Calculated properties

NaHgB$_2$C$_2$ (P$\bar{3}$m1) was studied in rVV10, where its volume equals 11.8 Å³ per atom.
WC-type hafnium monosulfide was studied in DFT (LDA), where its volume equals 16.3 Å³ per atom.